DFT results

According to r2SCAN+U, UB$_{4}$O$_{8}$ (C2/c) has a mean Bader basin volume V$_{Bader}$ of U of 16.3 Å^3, a mean Bader basin volume V$_{Bader}$ of B of 1.1 Å^3 and a mean Bader basin volume V$_{Bader}$ of O of 11.3 Å^3.